crystal	symmetry	case	theory	remark	result	experimental value
rhombohedral In3Ga2P4As(11-20) surface	R3m	d_slab = 6.2 Å	DFT-PBE	-	calculated smallest direct gap 0.786 eV	-
trigonal YSc5N6	P-3m1	neutral Vac(N) (site 2 of 3), periodic cell with 36 atoms	DFT-PBEsol	-	avg. 1NN radial relaxation around the defect (+ outward, − inward) 0.113 Å; maximum host-atom displacement Δr_max 0.114 Å	-
orthorhombic Mg6SiGe2(001) surface	Immm	d_slab = 13.5 Å	DFT-r2SCAN	doubtful: it includes the strain energy of another functional's geometry	γ_surf 0.89 J/m^2	-
triclinic MnZnAl4Te8	P1	neutral Al(i), 28-atom supercell, referenced to the pure elements	DFT (LDA)	doubtful: it includes the strain energy of another functional's geometry	defect formation enthalpy ΔHf 1.40 eV	-
orthorhombic TiGeO4(010) surface	Cmmm	d_slab = 12.9 Å	PBE+U	-	valence band maximum below the vacuum level 7.62 eV	-
trigonal TaNbN	P31m	neutral O(i), periodic cell with 27 atoms	rSCAN	-	mean density of states in a window of roughly ±0.4 eV centred on EF 0.389 states/eV per atom	-
MgO(001) surface	-	d_slab = 12.5 Å	DFT (LDA)	-	electron affinity χ 1.71 eV	MgO (Fm-3m): electron affinity = 1 eV
WMoTe4	-	isolated sheet	PET-OMat-S (machine-learned potential)	-	ΔEf -0.18 eV atom⁻¹	-
NiAs-type SnCu	-	Au(Cu), Au doping level: 25%	DFT-PBE	-	mean density of states in a window of roughly ±0.4 eV centred on EF 0.315 states/eV per atom	-
monoclinic InGa2Al3N6	Cm	neutral Vac(N) (site 2 of 6), periodic cell with 36 atoms	r2SCAN+D3(BJ)	doubtful: the moment doesn't fit the electron count, so bands are partly filled on this k-mesh	calculated largest spacing between adjacent energy levels near the Fermi level 2.061 eV; calculated HOMO-LUMO energy gap ΔEHL 0.000 eV	-
orthorhombic MgZnSiO4	Imma	neutral Vac(Si), 28-atom supercell, referenced to the pure elements	DFT-PBEsol	-	defect formation enthalpy ΔHf 12.14 eV	-
C49-TiSi2(001) surface	-	d_slab = 3.6 Å	DFT-PBE	-	γ_surf 1.68 J/m^2	-
InAl2As3	P3m1	(11-20) surface, 4.1 Å film	DFT-PBE	-	valence band maximum below the vacuum level 5.44 eV	-
K3NaTe2O6	P-3	-	MACE-MPA-0 (machine-learned potential)	-	isotropic shear modulus μ (Hill approximation) 14.12 GPa; isotropic Young's modulus in the Voigt–Reuss–Hill (VRH) scheme 35.98 GPa; C11 54.62 GPa; C12 24.43 GPa; C13 6.92 GPa; C33 54.98 GPa	-
orthorhombic FeNbO4(010) surface	Cmmm	d_slab = 10.1 Å	DFT-PBEsol	not the ground state	γ_surf 0.37 J/m^2	-
trigonal TiSiC2(11-20) surface	P3m1	d_slab = 9.7 Å	DFT-PBE	-	valence band maximum below the vacuum level 4.22 eV	-
orthorhombic YPb2TaO6(010) surface	Amm2	d_slab = 9.3 Å	DFT-PBE	-	valence band maximum below the vacuum level 6.08 eV	-
anatase TiO2	-	-	DFT-PBEsol	-	calculated largest spacing between adjacent energy levels near the Fermi level 2.082 eV; calculated HOMO-LUMO energy gap ΔEHL 2.082 eV	band gap = 3.2 eV (anatase, bulk)
Ni3S2	-	thin (10-11)-oriented layer, thickness ≈ 12 Å, Al substituted for the outermost Ni	AM05	-	mean density of states in a window of roughly ±0.2 eV centred on EF 0.518 states/eV per atom	-
Mg2Cd2I5Cl3	-	isolated sheet	PW91	doubtful: it includes the strain energy of another functional's geometry	mixing energy relative to isostructural MgCdCl4 and MgCdI4 sheets 5.399 meV/atom	-
monoclinic HfTi3O8	Pm	-	SevenNet-0 (machine-learned potential)	-	cell volume per atom 18.1 Å³ per atom	-
rhombohedral InGaBi2	R3m	Se(Bi) (next to 3 Ga and 1 In), Se doping level: 25%	DFT-PBEsol	-	mean density of states in a window of roughly ±0.4 eV centred on EF 0.239 states/eV per atom	-
tetragonal Ti2AuCu(110) surface	P4mm	d_slab = 6.8 Å	DFT-PBEsol	-	mean density of states in a window of roughly ±0.2 eV centred on EF 1.051 states/eV per atom	-
trigonal InGaSb2	P3m1	-	DFT-PBEsol	doubtful	C44 20.00 GPa; Poisson's ratio (Hill) 0.292; theoretical Vickers hardness (Hv, empirical model) 3.441 GPa; polycrystalline longitudinal sound velocity 3.700 km s⁻¹; transverse elastic wave velocity in the polycrystal 2.005 km s⁻¹; elastic Debye temperature θD 211.3 K	-
6H-CdI2	P3m1	isolated sheet, 4L	PBE+D3(BJ)	-	calculated band gap 2.27 eV	bulk CdI2 (phase not stated): band gap = 3.5 eV
In2AlP3	P3m1	-	DFT-PBE	-	cell volume per atom 24.4 Å³ per atom	-
hexagonal MoRu(11-20) surface	P-6m2	d_slab = 6.8 Å	optB88-vdW	-	mean density of states in a window of roughly ±0.2 eV centred on EF 1.181 states/eV per atom	-
trigonal Sc2Ge2S5	P-3m1	isolated sheet, 1L	rev-vdW-DF2	-	electron affinity χ 5.19 eV	-
La3Sc	Imm2	(100) surface, 5.4 Å film	PET-OMat-S (machine-learned potential)	-	γ_surf 0.76 J/m^2	-
hexagonal Pt2Si(10-10) surface	-	d_slab = 16.9 Å	PET-OMAD-S (machine-learned potential)	-	γ_surf 1.77 J/m^2	-
WN	P63mc	P substituting for N, 1 in 18	DFT-PBEsol	-	mean density of states in a window of roughly ±0.4 eV centred on EF 0.543 states/eV per atom	-
trigonal Zn6SeTe5	P3m1	neutral Vac(Te) (site 1 of 5), periodic cell with 36 atoms	DFT-PBEsol	-	calculated largest spacing between adjacent energy levels near the Fermi level 0.631 eV; calculated HOMO-LUMO energy gap ΔEHL 0.631 eV	-